Calculated properties

[rev-vdW-DF2] hydroxylated (101) face of α-cristobalite SiO2 with 4.9 OH nm⁻² present as single silanols, band of the O-H stretch of OH bonded to Hf and Si (one mode per cell) at the reacting site after the step O-H* + HfCp(NMe2)3 → O-Hf(NMe2)3* + CpH, in-plane cell area of 1.6 nm² (remark: not checked against measurements; the product may have lower forms): infrared intensity (per cell, field normal to the surface) = 4.5 km/mol
[r2SCAN+rVV10] pristine Ru(0001), band of the wag of CH2 bonded to C and three Ru (one mode per cell) at the reacting site before the step Et* → CH2=CH2* + H* (earlier: Et is adsorbed alone), in-plane cell area of 1.0 nm² (remark: not checked against measurements): infrared intensity (per cell, field normal to the surface) = 1.5 km/mol
[PBEsol] β-Si3N4(0001) (NH2: 6.0 nm⁻², NH: 6.0 nm⁻²), band of the symmetric C-H stretch of CH2 bonded to C and N (mixed with the symmetric C-H stretch of CH3 bonded to N; one mode per cell) at the reacting site before the step N-Hf(NH2)(NEtMe)2* + NH3 → N-Hf(NH2)2(NEtMe)* + HNEtMe (earlier: Hf(NEtMe)4 binds at N-H and loses NEtMe as HNEtMe, then NH3 replaces the grafted group's NEtMe with NH2, releasing HNEtMe), in-plane cell area of 1.5 nm² (remark: not checked against measurements; rough, from few k-points): infrared intensity (per cell, summed over both in-plane directions) = 200 km/mol
[r2SCAN+rVV10] H-terminated Si(110), band of the Si-H stretch of SiH bonded to Ge and two Si (2 modes per cell) at the reacting site before the step H* + H* → H2(g) (at two bonded surface atoms (Si-H and Ge-H)), in-plane cell area of 1.3 nm² (remark: not checked against measurements): infrared intensity (per cell, field normal to the surface) = 21 km/mol
[PBEsol] hydroxylated α-Al2O3(0001), with 15.3 bridging OH per nm², band of the C-C stretch of CH2 bonded to C and Ru (mixed with the C-C stretch of CH3 bonded to C; the lower in wavenumber of 2 such; one mode per cell) at the reacting site after the step Ru(dmbd)(CO)3 → Ru(dmbd)(CO)2* + CO (dmbd = 2,3-dimethylbutadiene), 1.4 nm² cell (remark: not checked against measurements; the product may have lower forms): infrared intensity (per cell, field normal to the surface) = 2.2 km/mol
[rev-vdW-DF2] pristine Mo(110), band of the umbrella of CH3 bonded to Ga and Mo (one mode per cell) at the reacting site after the step GaMe3 → GaMe2* + Me*, in-plane cell area of 1.1 nm² (remark: not checked against measurements; the product may have lower forms): infrared intensity (per cell, field normal to the surface) = 0.1 km/mol
[r2SCAN+rVV10] Ge(100)-2×1 saturated with one SH and one H per dimer (SH groups aligned on one side of the row), band of the Hf-S stretch of S bonded to Ge and Hf (mixed with the Ge-S stretch of S bonded to Ge and Hf; one mode per cell) at the reacting site after the step S-H* + HfCl4 → S-HfCl3* + HCl, in-plane cell area of 1.3 nm² (remark: not checked against measurements; the product may have lower forms): infrared intensity (per cell, field normal to the surface) = 0.3 km/mol